First-principles data

MnNi6Zn [P4/mmm, no. 123], neutral vacant Ni site (Va_Ni) (site 2 of 2), periodic cell with 32 atoms by r²SCAN → density of states within about 0.4 eV of the Fermi energy 0.749 states/eV per atom, spin polarization ratio near the Fermi energy -46.52 %, net magnetic moment of the simulation cell (spin only) 26.7 Bohr magnetons, maximum spin magnetic moment on a single atom 3.674 Bohr magnetons
Ba2MnPt3Sn4 [P-4m2], neutral Sn vacancy (site 1 of 3), 30-atom cell by r²SCAN → density of states within about 0.4 eV of the Fermi energy 0.557 states/eV per atom, spin polarization ratio near the Fermi energy 0.37 %, net magnetic moment of the simulation cell (spin only) 11.71 Bohr magnetons, maximum spin magnetic moment on a single atom 4.182 Bohr magnetons
Ba2Ir3AgSn4 [C222, no. 21] by r2SCAN+SOC → density of states within about 0.4 eV of the Fermi energy 0.657 states/eV per atom
Cr5MnRh6 [Cmmm, no. 65] by r²SCAN (remark: not the ground state) → density of states within about 0.4 eV of the Fermi energy 1.080 states/eV per atom, spin polarization ratio near the Fermi energy 24.73 %, maximum spin magnetic moment on a single atom 3.452 Bohr magnetons
La6IrCoPt2 [R3], Ca substituting for La (site 2 of 2), 1 in 24 by PBEsol → density of states within about 0.4 eV of the Fermi energy 0.757 states/eV per atom
Ta2NbAg6 [R-3m] by HSE06 → density of states within about 0.4 eV of the Fermi energy 0.246 states/eV per atom, mixing enthalpy with respect to P6/mmm NbAg2 and P6/mmm TaAg2 -0.921 meV/atom
SrAg3Al2 [Cmcm, no. 63], neutral N at an interstitial site (N_i), periodic cell with 24 atoms by r2SCAN+SOC → density of states within about 0.4 eV of the Fermi energy 0.324 states/eV per atom
gray tin (elemental tin), substitutional Li atom (Li_Sn), substitution level 1/32 by HSE06 → density of states within about 0.4 eV of the Fermi energy 0.250 states/eV per atom
CaFe2SiP [I4mm, no. 107], neutral vacant Ca site (Va_Ca), periodic cell with 25 atoms by r²SCAN (remark: doubtful: the cells may be in different spin or electronic states, so their differences needn't come from the stated change) → density of states within about 0.4 eV of the Fermi energy 0.575 states/eV per atom, net magnetic moment of the simulation cell (spin only) 9.043 Bohr magnetons
Ca3YPt4 [I4/mmm, no. 139], neutral vacant Ca site (Va_Ca) (8-fold site), periodic cell with 32 atoms by PBEsol → density of states within about 0.4 eV of the Fermi energy 0.309 states/eV per atom
W (wolfram) [Im-3m, no. 229], substitutional Gd atom (Gd_W), substitution level 1/32 by HSE06 (remark: doubtful) → density of states within about 0.4 eV of the Fermi energy 0.288 states/eV per atom
LaZrNi4Ga2 [P-6m2], Fe substituting for Ni (10-fold site), 25% Fe by GAM → density of states within about 0.4 eV of the Fermi energy 0.969 states/eV per atom, spin polarization ratio near the Fermi energy -27.49 %, net magnetic moment of the simulation cell (spin only) 2.498 Bohr magnetons, maximum spin magnetic moment on a single atom 2.667 Bohr magnetons
CaTaAs2 [R-3m, no. 166] by HSE06 → density of states within about 0.4 eV of the Fermi energy 0.388 states/eV per atom
VNbO4 [C2/c, no. 15], Ni atom occupying a vanadium lattice site (Ni_V), substitution level 1/4 by PBEsol → density of states within about 0.4 eV of the Fermi energy 0.460 states/eV per atom, spin polarization ratio near the Fermi energy 57.50 %, net magnetic moment of the simulation cell (spin only) 6.971 Bohr magnetons, maximum spin magnetic moment on a single atom 1.488 Bohr magnetons
Au (gold) [C2/m, no. 12], substitutional Pt atom (Pt_Au) (site 2 of 2), substitution level 1/27 by r²SCAN (remark: doubtful) → density of states within about 0.4 eV of the Fermi energy 0.240 states/eV per atom
YCuAl [P-62m, no. 189], neutral vacant Al site (Va_Al), periodic cell with 27 atoms by HSE03 → density of states within about 0.4 eV of the Fermi energy 0.487 states/eV per atom
La5Rh2Au [Fmmm, no. 69] by HSE06 → density of states within about 0.4 eV of the Fermi energy 0.881 states/eV per atom
SrPt3 [R-3m, no. 166] by r2SCAN+D3(BJ)-ATM → density of states within about 0.4 eV of the Fermi energy 0.538 states/eV per atom
TiTaMoRu [F-43m] by SG4 → density of states within about 0.4 eV of the Fermi energy 0.671 states/eV per atom
Si5C [P-3m1], neutral C vacancy, 36-atom cell by HSE06 → density of states within about 0.4 eV of the Fermi energy 0.101 states/eV per atom
Sc4BiTe2Se [P2/m, no. 10], neutral B at an interstitial site (B_i), periodic cell with 32 atoms by HSE06 → density of states within about 0.4 eV of the Fermi energy 0.432 states/eV per atom
Hf7ZrFe2Ni2As4 [Cm] by PBEsol → density of states within about 0.4 eV of the Fermi energy 0.724 states/eV per atom, mixing enthalpy with respect to Pm Zr4FeNiAs2 and Pm Hf4FeNiAs2 4.300 meV/atom
PtBi2 (platinum dibismuthide) [P-3m1, no. 164], neutral vacant Pt site (Va_Pt), periodic cell with 27 atoms by PBEsol → density of states within about 0.4 eV of the Fermi energy 0.566 states/eV per atom
La2Ir4ZnGe3 [P-4m2, no. 115], neutral vacant La site (Va_La), periodic cell with 30 atoms by vdW-DF-C09 → density of states within about 0.4 eV of the Fermi energy 0.502 states/eV per atom
anti-CdI2-type ditantalum carbide by LDA → density of states within about 0.4 eV of the Fermi energy 0.305 states/eV per atom
Ba4SrInAl5 [P-6m2, no. 187], La atom occupying a Ba lattice site (La_Ba) (14-fold site), substitution level 1/12 by r²SCAN → density of states within about 0.4 eV of the Fermi energy 0.608 states/eV per atom
YSi3 [I4/mmm, no. 139] by LDA → density of states within about 0.4 eV of the Fermi energy 0.366 states/eV per atom
NbRu2Al [Fm-3m], Cd substituting for Ru, 1 in 16 by PBEsol → density of states within about 0.4 eV of the Fermi energy 0.219 states/eV per atom
Mo3ReS6Te2 [Pmm2, no. 25], neutral Te interstitial (Te_i), periodic cell with 24 atoms by r2SCAN+D3(BJ) → density of states within about 0.4 eV of the Fermi energy 0.191 states/eV per atom
La2Pt5Zn5 [Pmmm, no. 47] by AM05 → density of states within about 0.4 eV of the Fermi energy 0.467 states/eV per atom
Ca2HfZrSb4 [P2/m, no. 10], Se atom occupying a Sb lattice site (Se_Sb) (next to 3 Ca, 1 Hf and 2 Zr), substitution level 1/16 by PBEsol → density of states within about 0.4 eV of the Fermi energy 0.298 states/eV per atom
Sr8Sn6SiGe [Fmm2] by PBEsol → density of states within about 0.4 eV of the Fermi energy 0.473 states/eV per atom, mixing enthalpy with respect to Pmm2 Sr4Sn3Si and Pmm2 Sr4Sn3Ge -0.113 meV/atom